Calculated properties

1. hexagonal La2O3 in P-3m1, Al on La's site next to Y on La's site, charge -1, spin 1/2, about Cs symmetry, nucleus: La with 7 O at 2.34 to 2.74 Å, 3.98 Å from the atom with the most spin, mean of 2 alike: PBEsol on HSE06 geometries (remark: the isotropic part lacks core polarization) ¹³⁹La Fermi contact hyperfine coupling 22.2 MHz, b(¹³⁹La) (A∥ = a_iso + 2b) -0.39 MHz
2. HfZrO4 in Pc, La_Zr–N_O complex, polar orthorhombic phase, Hf and Zr in alternate (001) planes, charge +1, spin 1/2, on the O site with 2 Hf and 2 Zr at a mean 2.19 Å, about C1 symmetry, nucleus: La with 7 O at 2.26 to 2.73 Å and 1 N at 2.67 Å, part of the defect, 2.67 Å from the atom with the most spin: r2SCAN on HSE06 geometries (remark: the isotropic part lacks core polarization) ¹³⁹La Fermi contact hyperfine coupling -11.5 MHz, b(¹³⁹La) (A∥ = a_iso + 2b) -2.96 MHz